CaAl2Te4, slab cut parallel to the (100) plane, about 12 Å thick (on the ordered crystal's own axes), with S for the outermost Te
functional: MS-B86bl
ionization potential: 5.8 eV

In3Al2P3As2 (No. 44), (1 0 0) surface, 6.1 Å film
functional: r²SCAN
ionization potential: 5.3 eV

CdSn2O2Br2 (No. 12), two-dimensional crystal, 1 layer
functional: r²SCAN-L
ionization potential: 5.9 eV

K5H4F (Immm), (100) surface, 3.9 Å film
functional: r²SCAN+rVV10
ionization potential: 3.7 eV

MgCd2S2Se (No. 44), (1 0 0) surface, 4.1 Å film
functional: mTASK
ionization potential: 6.2 eV

Ca2SnO4 (dicalcium stannate) (No. 55), (1 0 0) surface, 14.3 Å film
functional: LDA
ionization potential: 5.9 eV

Sc2Bi2Sb2Te9, neutral Sb_Sc (site 1 of 2) in a sheet, 30-atom cell
functional: HSEsol
remark: doubtful
ionization potential: 5.6 eV

B2NP (Pmc21), (110) surface, 10.0 Å film
functional: HSE
ionization potential: 5.7 eV

Ga2TeSe (No. 62), two-dimensional crystal, 2 layers
functional: HSE06+D3
ionization potential: 5.7 eV

Ga2GeSe (No. 122), (1 1 0) surface, 4.0 Å film
functional: HISS
ionization potential: 5.7 eV

PdCuBr6 (No. 12), two-dimensional crystal, 1 layer
functional: rVV10
ionization potential: 6.4 eV

NaAg2Cl3 (No. 139), (1 1 0) surface, 11.0 Å film
functional: r²SCAN
ionization potential: 5.7 eV

CuC4N2H4Cl2, Hg substituting for Cu in a sheet, 1 in 4
functional: HSEsol
ionization potential: 6.6 eV

Sr2OTe (Cmcm), (010) surface, 14.6 Å film
functional: r²SCAN
ionization potential: 2.5 eV

AgP2VS6, two-dimensional crystal
functional: r²SCAN
remark: not the ground state
ionization potential: 6.1 eV

NaReO4 (I41/a), (001) surface, 11.5 Å film
functional: LDA
ionization potential: 8.3 eV

LiBaBi (No. 129), (1 0 0) surface, 10.0 Å film
functional: GGA-PBEsol
ionization potential: 3.1 eV

Pd3V2S8, P_S (3-fold site) in a sheet, 3.12% P
functional: HSE
remark: doubtful
ionization potential: 6.4 eV

MgHgZnS3 (Imm2), (100) surface, 7.9 Å film
functional: HSE12s
ionization potential: 6.5 eV

CuGaTe2 (copper gallium ditelluride), slab cut parallel to the (110) plane, about 8 Å thick
functional: HSE
ionization potential: 5.3 eV

In5AsSb4 (No. 8), (0 1 0) surface, 6.8 Å film
functional: HISS+SOC
ionization potential: 5.1 eV

WMoS3Se (Pmc21), sheet, 3 layers
functional: mTASK
remark: doubtful
ionization potential: 5.8 eV

TlCdSb (Pnma), (010) surface, 4.9 Å film
functional: vdW-DF-C09
ionization potential: 3.8 eV

In3Ga2As3Sb2 (No. 44), (0 1 0) surface, 6.5 Å film
functional: r²SCAN
ionization potential: 4.6 eV